First-principles data

Formula & Symmetry & Case & Theory & Remark & Result \\
\hline
Mg3TaAu4 & P4/mmm & on the lattice of Mg3HfAu4 & PBEsol & - & stiffness matrix element C33 121.2 GPa; stiffness matrix element C44 64.00 GPa; Poisson's ratio (Hill) 0.328; speed of sound (longitudinal, polycrystalline) 3.427 km/s; v$_t$ (polycrystal) 1.734 km/s; Debye temperature from elastic constants 221.9 K \\
tetragonal Gd3 O1 Ti1 & P$\bar{4}$m2, tetragonal & - & PBEsol & doubtful & stiffness matrix element C33 130.2 GPa; stiffness matrix element C44 49.26 GPa; highest Γ-point phonon frequency of the simulation cell 406.9 1/cm; largest on-site spin moment 6.937 μ_B; Poisson's ratio (Hill) 0.264; speed of sound (longitudinal, polycrystalline) 4.002 km/s \\
tetragonal Co1 Rh2 Si1 & I4/mmm, tetragonal & - & PBEsol & - & stiffness matrix element C33 337.1 GPa; stiffness matrix element C44 133.3 GPa; Poisson's ratio (Hill) 0.341; speed of sound (longitudinal, polycrystalline) 6.146 km/s; v$_t$ (polycrystal) 3.020 km/s; Debye temperature from elastic constants 437.3 K \\
rhombohedral calcium hafnate (CaHfO$_3$) & R$\bar{3}$, rhombohedral & - & PBEsol & - & stiffness matrix element C33 180.1 GPa; stiffness matrix element C44 58.34 GPa; Poisson's ratio (Hill) 0.305; speed of sound (longitudinal, polycrystalline) 5.813 km/s; v$_t$ (polycrystal) 3.081 km/s; Debye temperature from elastic constants 433.0 K \\
tetragonal O1 S2 Y2 & P4/nmm, tetragonal & lattice parameters set to Bi$_2$OS$_2$ values & HSE06+D3(BJ) & - & stiffness matrix element C33 121.2 GPa; stiffness matrix element C44 2.46 GPa; Poisson's ratio (Hill) 0.368 \\
hexagonal C1 Cs1 O5 Pu1 & P6$_3$/mmc, hexagonal & - & PBEsol & - & stiffness matrix element C33 23.93 GPa; stiffness matrix element C44 16.64 GPa; largest on-site spin moment 2.384 μ_B; Poisson's ratio (Hill) 0.228; speed of sound (longitudinal, polycrystalline) 3.247 km/s; v$_t$ (polycrystal) 1.929 km/s \\
tetragonal Al4 C1 N2 O1 & I$\bar{4}$2m, tetragonal & - & PBEsol & - & stiffness matrix element C33 276.2 GPa; stiffness matrix element C44 148.1 GPa; Poisson's ratio (Hill) 0.268; speed of sound (longitudinal, polycrystalline) 9.976 km/s; v$_t$ (polycrystal) 5.619 km/s; Debye temperature from elastic constants 840.7 K \\
trigonal Ag1 Cu2 In2 Ni1 & P3m1, trigonal & - & PBEsol & - & stiffness matrix element C33 223.3 GPa; stiffness matrix element C44 33.79 GPa; Poisson's ratio (Hill) 0.355; speed of sound (longitudinal, polycrystalline) 4.277 km/s; v$_t$ (polycrystal) 2.026 km/s; Debye temperature from elastic constants 274.8 K \\
tetragonal Ge4 Sc1 Ti1 Zr4 & P4/m, tetragonal & lattice parameters set to ScZr$_4$TiSi$_4$ values & r2SCAN & - & stiffness matrix element C33 235.3 GPa; stiffness matrix element C44 119.6 GPa; Poisson's ratio (Hill) 0.246; speed of sound (longitudinal, polycrystalline) 6.304 km/s; v$_t$ (polycrystal) 3.661 km/s; Debye temperature from elastic constants 459.4 K \\
tetragonal Co1 Hf2 & I4/mcm, tetragonal & - & PBEsol & - & stiffness matrix element C33 218.6 GPa; stiffness matrix element C44 34.97 GPa; Poisson's ratio (Hill) 0.391 \\
rhombohedral Ir2 Li1 Sc4 & R$\bar{3}$m, rhombohedral & - & HSE06 & - & stiffness matrix element C33 123.1 GPa; stiffness matrix element C44 32.45 GPa; Poisson's ratio (Hill) 0.432; speed of sound (longitudinal, polycrystalline) 4.164 km/s; v$_t$ (polycrystal) 1.444 km/s; Debye temperature from elastic constants 182.9 K \\
Ga2TeSe & P3m1 & - & rev-vdW-DF2 & - & stiffness matrix element C33 30.45 GPa; stiffness matrix element C44 10.23 GPa; Poisson's ratio (Hill) 0.237 \\
tetragonal Ge2 Ru1 & I4/mcm, tetragonal & - & HSE06 & - & stiffness matrix element C33 325.7 GPa; stiffness matrix element C44 85.30 GPa; highest Γ-point phonon frequency of the simulation cell 293.4 1/cm; Poisson's ratio (Hill) 0.293; speed of sound (longitudinal, polycrystalline) 5.743 km/s; v$_t$ (polycrystal) 3.107 km/s \\
trigonal O6 Sn2 Zr1 & P$\bar{3}$1m, trigonal & - & PBEsol & - & stiffness matrix element C33 223.5 GPa; stiffness matrix element C44 127.1 GPa; Poisson's ratio (Hill) 0.288; speed of sound (longitudinal, polycrystalline) 7.063 km/s; v$_t$ (polycrystal) 3.851 km/s; Debye temperature from elastic constants 554.9 K \\
tetragonal Ge1 Pt3 Sc1 & P4mm, tetragonal & - & PBEsol & - & stiffness matrix element C33 237.1 GPa; stiffness matrix element C44 23.99 GPa; Poisson's ratio (Hill) 0.350; speed of sound (longitudinal, polycrystalline) 3.989 km/s; v$_t$ (polycrystal) 1.915 km/s; Debye temperature from elastic constants 245.3 K \\
tetragonal Cu1 Ir3 Si4 Zr2 & P$\bar{4}$m2, tetragonal & - & PBEsol & - & stiffness matrix element C33 253.3 GPa; stiffness matrix element C44 71.36 GPa; Poisson's ratio (Hill) 0.403; speed of sound (longitudinal, polycrystalline) 5.058 km/s; v$_t$ (polycrystal) 2.043 km/s; Debye temperature from elastic constants 277.1 K \\
rhombohedral Ga1 La4 Zn2 & R$\bar{3}$m, rhombohedral & - & r2SCAN & - & stiffness matrix element C33 80.50 GPa; stiffness matrix element C44 12.69 GPa; Poisson's ratio (Hill) 0.334; speed of sound (longitudinal, polycrystalline) 3.100 km/s; v$_t$ (polycrystal) 1.549 km/s; Debye temperature from elastic constants 168.5 K \\
rhombohedral Cl6 Pb1 Sr1 & R$\bar{3}$, rhombohedral & - & optPBE-vdW & - & stiffness matrix element C33 56.48 GPa; stiffness matrix element C44 11.98 GPa; Poisson's ratio (Hill) 0.299 \\
tetragonal calcium tellurate (CaTeO$_4$) & I4$_1$/a, tetragonal & - & PBEsol & - & stiffness matrix element C33 128.6 GPa; stiffness matrix element C44 24.56 GPa; Poisson's ratio (Hill) 0.335; speed of sound (longitudinal, polycrystalline) 5.066 km/s; v$_t$ (polycrystal) 2.524 km/s; Debye temperature from elastic constants 358.6 K \\
trigonal Mo3 Nb1 S7 Se1 & P3m1, trigonal & - & rVV10 & - & stiffness matrix element C33 58.03 GPa; stiffness matrix element C44 10.87 GPa; Poisson's ratio (Hill) 0.265 \\
rhombohedral Ca1 P1 Te1 Y1 & R3m, rhombohedral & - & PBEsol & - & stiffness matrix element C33 99.44 GPa; stiffness matrix element C44 46.11 GPa; Poisson's ratio (Hill) 0.228; speed of sound (longitudinal, polycrystalline) 4.982 km/s; v$_t$ (polycrystal) 2.956 km/s; Debye temperature from elastic constants 327.7 K \\
NbMoAl6 & P4/mmm & - & r2SCAN & - & stiffness matrix element C33 287.5 GPa; stiffness matrix element C44 109.9 GPa; Poisson's ratio (Hill) 0.225; speed of sound (longitudinal, polycrystalline) 7.567 km/s; v$_t$ (polycrystal) 4.508 km/s; Debye temperature from elastic constants 598.3 K \\
Ru4Ni5 & I4/mmm & - & r2SCAN & - & stiffness matrix element C33 410.6 GPa; stiffness matrix element C44 157.4 GPa; Poisson's ratio (Hill) 0.300; speed of sound (longitudinal, polycrystalline) 6.301 km/s; v$_t$ (polycrystal) 3.366 km/s; Debye temperature from elastic constants 490.0 K \\
hexagonal Rh2 Y1 Zn3 & P6/mmm, hexagonal & - & PBEsol & - & stiffness matrix element C33 254.0 GPa; stiffness matrix element C44 60.65 GPa; Poisson's ratio (Hill) 0.332; speed of sound (longitudinal, polycrystalline) 4.916 km/s; v$_t$ (polycrystal) 2.466 km/s; Debye temperature from elastic constants 325.5 K \\